DFT results

1. KSr2Ti2OsO9 (space group P-3m1): r2SCAN+U E(lowest collinear) − E(spin spiral) 9.8 meV per magnetic atom, twist rate of the spin spiral 433 ° per nm, spin-spiral wavelength λ 8 angstrom, angle away from parallel or antiparallel alignment for the spiral's nearest rotating spins 60 deg
2. rhombohedral LiCuO2 (space group R-3m): spin-polarised G0W0@HSE06 energy of the lowest unoccupied d state relative to the CBM (G0W0 on HSE06) 0.00 eV